{"formula": "orthorhombic PtNiGeSi", "sg": "Pmn2_1, orthorhombic", "xc": "LDA", "remark": "doubtful: it includes the strain energy of another functional's geometry", "E_form [eV/atom]": -0.54}